DFT results

r²SCAN+rVV10 run on intermetallic Mg2CrBi [Cmmm] finished: volume per atom = 21.9 Å³/atom